r2SCAN+rVV10 predicts that a (110) slab of tetragonal Al1 Pa3 (I4/mmm) has a γ_surf of 2.02 J m⁻². DFT-PBE gives a (110) slab of cubic Be3 Co1 (Pm3̄m) (without spin polarization) a γ_surf of 2.29 J m⁻². DFT-r2SCAN gives the (011) surface of Mo2N3 (C2/m) a γ_surf of 2.55 J m⁻². r2SCAN+rVV10 predicts that the (201) surface of CsAu4InS4 (P42/nmc) has a γ_surf of 0.48 J m⁻². r2SCAN+rVV10 gives a (213) slab of tetragonal Pb1 S2 (I4/mcm) a γ_surf of 0.50 J m⁻². DFT-r2SCAN gives a (001) slab of orthorhombic Ba1 Mg1 O5 Y2 (Immm) a γ_surf of 1.27 J m⁻². DFT-r2SCAN gives a (202̄1) slab of hexagonal As1 Ti1 (P6₃/mmc) a γ_surf of 1.25 J m⁻². DFT-r2SCAN gives a (101̄0) slab of hexagonal Ac1 Ca1 Ni4 (P6₃mc) (without spin polarization) a γ_surf of 0.84 J m⁻². r2SCAN+rVV10 gives a (110) slab of cubic LaH₂ a γ_surf of 1.05 J m⁻². DFT-r2SCAN gives a (010) slab of orthorhombic H1 K1 La1 Sn1 (Cmcm) a γ_surf of 0.17 J m⁻². DFT-PBE gives the (10-10) surface of NaPt (P-6m2) a γ_surf of 0.18 J m⁻². DFT-r2SCAN gives a (010) slab of orthorhombic Ca1 Cu1 La1 Si2 (Cmcm) a γ_surf of 0.55 J m⁻². r2SCAN+rVV10 gives the (001) surface of PtIrBrCl7 (C222) a γ_surf of 0.15 J m⁻². r2SCAN+rVV10 gives a (101) slab of orthorhombic Hf1 Zr1 (Pmma) a γ_surf of 2.19 J m⁻². DFT-PBE gives the (101) surface of Ir2AlB2 (I4/mmm) a γ_surf of 1.67 J m⁻². DFT-r2SCAN gives a (102) slab of tetragonal H1 Pt1 Ti1 (P4/nmm) (remark: perhaps lowered by a distortion) a γ_surf of 1.54 J m⁻².